DFT results

Within HSE, a magnesium atom occupying an yttrium lattice site (Mg_Y) in Y2Te3 in R-3m is found to have a (0/−1) thermodynamic transition level above the valence band edge of 0.05 eV and a (0/−1) thermodynamic transition level below the conduction band edge of 1.46 eV.